Crystal  Symmetry  System  Method  Remark  Result
orthorhombic W3Ge2Si4  #42  -  r²SCAN  -  mean density of states in a window of roughly ±0.2 eV centred on E_F 0.096 states/eV per atom
double perovskite Ba2CaMoO6(110) slab  -  6.0 Å thick film  r²SCAN  -  ionization potential (IP) 4.93 eV
rhombohedral Cs2FI(11-20) slab  #166  7.2 Å thick film  PBE  -  CBM depth below vacuum 1.68 eV
InTe  R3m  sheet, 2 layers  PBE+D3(BJ)  doubtful  m_e* 0.12 m_0